PBEsol on HSE06 geometries predicts that C replacing N neighboring Zn replacing Al in wurtzite AlN (charge -1, spin 1/2, about C3v symmetry, nucleus: Al with 4 N at 1.86 to 1.90 Å, 4.89 Å from the atom with the most spin, mean of 3 alike) has a quadrupole coupling eQVzz/h of ²⁷Al of -1.61 MHz and a net spin on the atom (in its Voronoi cell) of 0.005 electrons.